crystal & space group & method & result \\
\hline
hexagonal La$_6$Ni$_4$RuAl$_3$Sn & P$\bar{6}$m2 & r²SCAN & number of electrons in occupied 4d states per Ru atom 7.4; E$_F$-referenced center of mass of the occupied Ru 4d partial DOS -2.12 eV; number of electrons in occupied 3p states per Al atom 2.3; E$_F$-referenced center of mass of the occupied Al 3p partial DOS -2.57 eV; number of electrons in occupied 5s states per Sn atom 1.4; E$_F$-referenced center of mass of the occupied Sn 5s partial DOS -6.94 eV \\
trigonal TiMn$_3$Ga$_2$C$_2$ & P3m1 & r²SCAN & number of electrons in occupied 3d states per Ti atom 2.9; E$_F$-referenced center of mass of the occupied Ti 3d partial DOS -2.60 eV; number of electrons in occupied 3d states per Mn atom 5.6; E$_F$-referenced center of mass of the occupied Mn 3d partial DOS -2.99 eV; number of electrons in occupied 4s states per Ga atom 1.2; E$_F$-referenced center of mass of the occupied Ga 4s partial DOS -6.62 eV \\